First-principles data

manganochromite (Cr2MnO4), (100) surface plane, terminated by a half-occupied layer of Mn over 2 O; r²SCAN+U; specific surface energy 1.52 J/m^2